Simulation summary

| Crystal | Symmetry | Functional | Result |
|---|---|---|---|
| Sc$_{2}$W$_{3}$O$_{12}$ | Pbcn | DFT-r2SCAN | hole effective mass along [010] 5.5 mₑ; hole mass parallel to the c-axis 5.8 mₑ; effective mass of holes in the a direction 11 mₑ |
| K2MgHF3 | Immm | DFT-r2SCAN | density of states effective mass for electrons 0.83 mₑ; 300 K effective density of conduction-band states N$_{C}$ 1.9e+19 cm^-3; energy separation to the next conduction band 1.75 eV; m$_{h}$ 2.3 mₑ; hole density-of-states effective mass 4.7 mₑ; valence-band effective DOS at 300 K 2.5e+20 cm^-3 |
| MnFe$_{2}$Ir | P4/mmm | DFT-r2SCAN | cell volume per atom 12.8 A^3/atom |
| Ca2Pd5Ga5 | Pmmm | DFT-r2SCAN | unscreened Drude plasma energy 4.81 eV; minimum principal-axis bare plasma energy ħω_p,min 4.21 eV; lowest volume plasmon energy E$_{p}$ 12.56 eV; plasmonic quality factor −ε$_{1}$/ε$_{2}$ at 633 nm 0.91; percentage of solar radiation absorbed by an opaque slab 31 %; daylight transmission at 10 nm thickness 42 % |
| KI2Br6 | C2/c | r²SCAN+rVV10 | ħω_p 2.25 eV; root-mean-square Fermi velocity 5.10 ×10⁵ m/s; electrical resistivity times electron MFP 52.1 ×10⁻¹⁶ Ω m²; ħω_p,min 0.09 eV; largest principal plasma frequency 3.79 eV; resistivity scaling figure of merit ρλ for the best axis 18.6 ×10⁻¹⁶ Ω m² |
| Sc4Ni2Pt | R-3m | DFT-r2SCAN | formation enthalpy -0.63 eV/atom |
| PuAm$_{6}$O$_{12}$ | R$\bar{3}$ | DFT-r2SCAN | cell volume per atom 15.0 A^3/atom |
| Sr2InGe2 | P4/mbm | DFT-r2SCAN | formation enthalpy -0.59 eV/atom |
| Na3CrNp3S8 | R-3m | DFT-r2SCAN | closest Cr–S contact distance 2.52 Å; closest Np–S contact distance 2.76 Å; closest Na–S contact distance 2.88 Å |
| TlAlCr$_{2}$O$_{8}$ | C2/m | r²SCAN shifted to the HSE06 gap | direct absorption onset at α = 1 μm⁻¹ 3.65 eV; calculated onset–gap separation (E$_{onset}$ − E$_{gap}$) 0.14 eV; direct absorption onset at α = 10 μm⁻¹ 3.74 eV; optical absorption coefficient for vertical transitions at a wavelength of 589 nm 0.00 per μm; maximum theoretical PV efficiency for a 0.5-micrometer-thick absorber (direct absorption only) 0.7 % |
| Ag$_{2}$CuRhO$_{4}$ | P2/m | DFT-r2SCAN | cell volume per atom 12.2 A^3/atom |
| Ba8In2Al | Immm | DFT-r2SCAN | calculated band gap E$_{g}$ 0.00 eV |
| Sc$_{2}$NiPd | P4/mmm | DFT-r2SCAN | ⟨V$_{Bader}$⟩(Sc) 10.9 Å3; ⟨V$_{Bader}$⟩(Ni) 21.0 Å3; ⟨V$_{Bader}$⟩(Pd) 24.1 Å3 |
| La2Ni4AgSn3 | P-4m2 | DFT-r2SCAN | ⟨V$_{Bader}$⟩(La) 22.3 Å3; ⟨V$_{Bader}$⟩(Ni) 16.5 Å3; ⟨V$_{Bader}$⟩(Ag) 20.2 Å3; ⟨V$_{Bader}$⟩(Sn) 23.0 Å3 |
| La$_{2}$Ru$_{2}$Si$_{2}$C | C2/m | DFT-r2SCAN | optical absorption per unit volume of a small spherical particle in water between 400 and 700 nm 13 μm²/μm³; optical absorption per unit volume of a small spherical particle in water between 700 and 1350 nm 5.8 μm²/μm³ |
| Cr$_{23}$C$_{6}$ | Fm$\bar{3}$m | DFT-r2SCAN | magnetization M 0.06 μ_B/atom |
| MgPt$_{2}$Zn | Cmmm | DFT-r2SCAN | ħω_p 7.27 eV; root-mean-square Fermi velocity 11.9 ×10⁵ m/s; electrical resistivity times electron MFP 11.7 ×10⁻¹⁶ Ω m²; ħω_p,min 6.55 eV; largest principal plasma frequency 8.38 eV; resistivity scaling figure of merit ρλ for the best axis 8.76 ×10⁻¹⁶ Ω m² |
| NbMnPd14 | P4/mmm | DFT-r2SCAN | μ_Nb -0.11 μB; μ_Mn 4.17 μB |
| Sr$_{4}$IrAg | C2/c | DFT-r2SCAN | cell volume per atom 35.0 A^3/atom |
| Cu$_{2}$FeAsO$_{6}$ | P1 | r²SCAN+U | n(As 4p) per atom summed over filled states 1.1; centre of gravity of the occupied As 4p states with respect to the top of the valence band -6.27 eV; n(O 2p) per atom summed over filled states 5.1; centre of gravity of the occupied O 2p states with respect to the top of the valence band -3.51 eV |
| AgBi2O4 | P4/ncc | DFT-r2SCAN | modulus of rigidity 14.9 GPa; Young's modulus E 40.0 GPa; Poisson ratio 0.34; D$_{calc}$ 8.29 g cm⁻³; hydrostatic bulk modulus 42.4 GPa; universal elastic anisotropy index 8.2 |
| LaPdSnGe | Cmcm | DFT-r2SCAN | color coordinate L* 75; color coordinate a* -1; CIELAB yellow-blue coordinate b* 1; C* value in CIELAB color space 2 |
| Tl2ZrI5Cl | I4mm | r²SCAN+rVV10 | density of states effective mass for electrons 1.4 mₑ; 300 K effective density of conduction-band states N$_{C}$ 4.1e+19 cm^-3; energy separation to the next conduction band 0.22 eV; m$_{h}$ 0.76 mₑ; hole density-of-states effective mass 2.4 mₑ; valence-band effective DOS at 300 K 9.1e+19 cm^-3 |
| Mn$_{2}$AuI$_{8}$ | C2/m | r²SCAN+U+rVV10 | ρλ along the worst axis 750 ×10⁻¹⁶ Ω m²; transport spin polarisation 100 % |
| Y(NO$_{3}$)$_{3}$ | P2$_{1}$/c | r²SCAN+rVV10 | m$_{e}$* along b 2.5 mₑ; electron effective mass at 2° from the c axis 3.3 mₑ; CB effective mass m$_{e}$* at 2° from the a* direction 18 mₑ |
| Mg$_{7}$Zn | I4/mmm | DFT-r2SCAN | imaginary part of the interband dielectric function at 0.5 eV 120; imaginary part of the interband dielectric function at 0.75 eV 92; imaginary part of the interband dielectric function at 1 eV 50; imaginary part of the interband dielectric function at 1.25 eV 38; imaginary part of the interband dielectric function at 1.5 eV 20; imaginary part of the interband dielectric function at 2 eV 8.2 |
| Na4Zr3S8 | R-3m | r²SCAN + SOC | spin splitting of the valence band 0.00 meV; valence-band spin-splitting coefficient α 0.00 eV Å; spin splitting of the conduction band 0.00 meV; spin-splitting parameter α of the conduction band 0.00 eV Å |
| CaY2Te4 | Imma | r²SCAN + SOC | valence-band spin-orbit splitting Δ$_{SO}$ 0.88 eV; spin splitting of the valence band 0.00 meV; valence-band spin-splitting coefficient α 0.00 eV Å; spin splitting of the conduction band 0.00 meV; spin-splitting parameter α of the conduction band 0.00 eV Å |
| TlAg$_{2}$ReBr$_{8}$ | P2/m | r²SCAN+rVV10 | size of the spin moment per rhenium atom with spin-orbit interaction included 1.65 μB |
| Na$_{2}$Li$_{3}$TlBr$_{6}$ | C2/m | r²SCAN+rVV10 | m$_{e}$* 0.58 mₑ |
| Rb$_{3}$BiPu$_{2}$Se$_{6}$ | C2/m | r²SCAN+rVV10 | average Bader charge of Rb 0.79 e; average Bader charge of Bi 1.20 e; average Bader charge of Pu 1.75 e; average Bader charge of Se -1.17 e |
| Au$_{4}$In$_{3}$Sn$_{3}$ | P3m1 | DFT-r2SCAN | ⟨V$_{Bader}$⟩(Au) 25.2 Å3; ⟨V$_{Bader}$⟩(In) 21.6 Å3; ⟨V$_{Bader}$⟩(Sn) 23.5 Å3 |